* LaAg4Zn in F-43m, Li substituting for Ag, 1 in 16: HSE06 substitution energy E_sub -0.3 eV
* MgHg₂Zn₂Se₅ in I-4m2, Zn-site In, on 1 of 10 sublattice sites: PBEsol (remark: doubtful) substitution energy E_sub 0.7 eV
* K2NaCdF6 in I4/m, Al substituting for Cd, 1 in 4: r²SCAN substitution energy E_sub -9.1 eV
* Ba₂VN₃ in Cmce, N-site Ge (site 2 of 3), on 1 of 12 sublattice sites: LDA (remark: doubtful: it includes the strain energy of another functional's geometry) substitution energy E_sub 3.5 eV
* RhPdGa in I4mm, Co substituting for Pd, 1 in 9: r²SCAN substitution energy E_sub 0.7 eV
* Sr₂AlNbO₆ in Fm-3m, Al-site Au, on 1 of 4 sublattice sites: LDA (remark: doubtful: it includes the strain energy of another functional's geometry) substitution energy E_sub 10.4 eV
* TaNbIn in I4mm, In-site Pb, on 1 of 9 sublattice sites: PBEsol substitution energy E_sub 0.3 eV
* Hf₃TiAl₈ in R3m, Hf-site Zr (next to 12 Al, 1 Hf and 3 Ti), on 1 of 12 sublattice sites: PBEsol substitution energy E_sub -0.3 eV
* SrCaS2O8 in P-3m1, Cl substituting for O (1-fold site), 1 in 24: PBEsol substitution energy E_sub 3.1 eV
* Ca₅Ag₂Al in Fmmm, Al-site Sn, on 1 of 4 sublattice sites: SCAN+rVV10 (remark: doubtful: it includes the strain energy of another functional's geometry) substitution energy E_sub -1.4 eV
* In₂Al₂As₃Sb in P3m1, Sb-site Te, on 1 of 4 sublattice sites: LDA (remark: doubtful: it includes the strain energy of another functional's geometry) substitution energy E_sub 0.1 eV
* A15 W, substitutional In impurity (12-fold site), on 1 of 32 sublattice sites: GAM (remark: doubtful: it includes the strain energy of another functional's geometry) substitution energy E_sub 2.1 eV